Rb3YCl6 (space group R-3c, No. 167) by HSE → atomic volume 36 Å³ per atom